| Crystal | Symmetry | System | Theory | Remark | Result |
|---|---|---|---|---|---|
| TaN | P-6m2 | Ni migration by the vacancy mechanism, on N's site, paired with a vacancy of N | RPBE on r2SCAN geometries | not checked against measurements; activation energies built on it missed their lab check | migration barrier within the (001) plane 2.89 eV; upper bound on the 3D migration barrier 5.26 eV; peak energy of the highest impurity–vacancy exchange step, measured from the most strongly bound impurity–vacancy pair 0.41 eV |
| gas-phase oxidative addition Ir(EtCp) + H2O → IrH(EtCp)(OH) | - | - | PBE0-D3(BJ)//ωB97X-D3(BJ) | the same calculation in ωB97M-V missed its lab check on activation energies; strong spin-orbit coupling is left out | enthalpy barrier at 298 K with respect to the free reactants on the triplet potential energy surface -39.9 kJ/mol |